According to LDA, K3HCl2 (space group P-3m1, #164) (uniaxial [11-20] strain of -0.75%) has a strain energy Es of 0.093 meV atom⁻¹ and a uniaxial stress (+ tensile, − compressive) of -0.155 GPa.